{"compound": "CoSi2(111) (bare, Si-Co-Si termination)", "system": "surface Co atom (bonded to 7 Si, and to Si of the adsorbate; 0.4 Å below the adsorbate-free surface's top heavy atom) beside reacted Si2Cl6 (split into Cl5Si2 (on Co) and Cl (on Co and Si)), surface concentration Γ = 0.91 nm⁻²", "method": "RPBE ΔSCF on r²SCAN+rVV10 geometries", "remark": "its lab check passed, but had no case like this; other products may be lower", "Co 2p3/2 core-level shift with respect to the substrate line [eV]": 0.12}
{"compound": "clean Co(0001)", "system": "surface Co atom (bonded to H and 9 Co; level with the adsorbate-free surface's top heavy atom; one of 3 alike) beside adsorbed atomic H, surface concentration Γ = 1.19 nm⁻²", "method": "PBEsol ΔSCF on r²SCAN+rVV10 geometries", "remark": "about the mean of a spin-split line", "Co 2p3/2 core-level shift with respect to the substrate line [eV]": -0.16}